Compound, Symmetry, Method, Result
La3Y2Co2, C2/m, r²SCAN, partial DOS of La 5d states at EF per eV and La atom 0.98; partial DOS of La 4f states at EF per eV and La atom 0.11; partial DOS of Y 4d states at EF per eV and Y atom 1.04; partial DOS of Co 3d states at EF per eV and Co atom 0.39
SrCa2PdPt6B2, R-3m, r²SCAN, partial DOS of Sr 4d states at EF per eV and Sr atom 0.11; partial DOS of Ca 3d states at EF per eV and Ca atom 0.17; partial DOS of Pd 4d states at EF per eV and Pd atom 0.12; partial DOS of Pt 5d states at EF per eV and Pt atom 0.12; partial DOS of B 2p states at EF per eV and B atom 0.19
MnPdAu2, P4/mmm, r²SCAN, partial DOS of Mn 3d states at EF per eV and Mn atom 0.11; partial DOS of Pd 4d states at EF per eV and Pd atom 0.098; partial DOS of Au 5d states at EF per eV and Au atom 0.058
FeCo5, Cmmm, r²SCAN, partial DOS of Fe 3d states at EF per eV and Fe atom 0.34; partial DOS of Co 3d states at EF per eV and Co atom 0.70
MgTaRuRh, F-43m, r²SCAN, partial DOS of Ta 5d states at EF per eV and Ta atom 0.056; partial DOS of Ru 4d states at EF per eV and Ru atom 0.099; partial DOS of Rh 4d states at EF per eV and Rh atom 0.094
CaLaPtZn, Amm2, r²SCAN, partial DOS of Ca 3d states at EF per eV and Ca atom 0.40; partial DOS of La 5d states at EF per eV and La atom 0.91; partial DOS of La 4f states at EF per eV and La atom 0.081; partial DOS of Pt 5d states at EF per eV and Pt atom 0.089; partial DOS of Zn 3d states at EF per eV and Zn atom 0.006
NiPd2Au, R-3m, r²SCAN, partial DOS of Ni 3d states at EF per eV and Ni atom 0.60; partial DOS of Pd 4d states at EF per eV and Pd atom 0.43; partial DOS of Au 5d states at EF per eV and Au atom 0.097
CaZn10Ga2, Fmmm, r²SCAN, partial DOS of Ca 3d states at EF per eV and Ca atom 0.35; partial DOS of Zn 3d states at EF per eV and Zn atom 0.007; partial DOS of Ga 4s states at EF per eV and Ga atom 0.072; partial DOS of Ga 4p states at EF per eV and Ga atom 0.25
NiPd2As4, C2/m, r²SCAN, partial DOS of Ni 3d states at EF per eV and Ni atom 0.41; partial DOS of Pd 4d states at EF per eV and Pd atom 0.24; partial DOS of As 4s states at EF per eV and As atom 0.064; partial DOS of As 4p states at EF per eV and As atom 0.35
Hf2Pd2Ag2InAl, P-4m2, r²SCAN, partial DOS of Hf 5d states at EF per eV and Hf atom 0.79; partial DOS of Pd 4d states at EF per eV and Pd atom 0.17; partial DOS of Ag 4d states at EF per eV and Ag atom 0.078; partial DOS of In 5s states at EF per eV and In atom 0.017; partial DOS of In 5p states at EF per eV and In atom 0.20; partial DOS of Al 3p states at EF per eV and Al atom 0.29
Fe3CoPt12, P4/mmm, r²SCAN, partial DOS of Fe 3d states at EF per eV and Fe atom 0.37; partial DOS of Co 3d states at EF per eV and Co atom 0.46; partial DOS of Pt 5d states at EF per eV and Pt atom 0.78
Ti4Au3Al2, C2/m, r²SCAN, partial DOS of Ti 3d states at EF per eV and Ti atom 0.91; partial DOS of Au 5d states at EF per eV and Au atom 0.090; partial DOS of Al 3p states at EF per eV and Al atom 0.19